C15 Cr2Ti, substitutional cadmium impurity at the titanium site, sublattice concentration 1/8; r²SCAN; substitution energy E_sub 2.12 eV
orthorhombic Pd2LaGeSb (Cmme), substitutional tin impurity at the germanium site, sublattice concentration 1/6; vdW-DF-C09; near-Fermi-level density of states (DOS, window half-width ≈ 0.4 eV) 0.444 states/eV per atom